Calculated properties

formula  method  remark  thermochemical onset at 0 K [eV]
gas-phase EI fragmentation TaCl4(OSiH3) + e⁻ → [TaCl3(OSiH3)]⁺ + Cl + 2e⁻  PBE0-D3(BJ)//ωB97X-D3(BJ)  not checked against measurements  10.35